Computed values

* In2Ga2As3Sb (Fmm2, orthorhombic), Sn-on-Sb substitution (Sn(Sb)), 1 of 4 replaced: r²SCAN+rVV10 calculated energy gap between occupied and unoccupied states 0.000 eV
* RbK3Cu2As2 (Pm, monoclinic), neutral As vacancy (V(As)) (8-fold site), supercell of 32 atoms: RS-DDH (remark: doubtful) calculated energy gap between occupied and unoccupied states 0.920 eV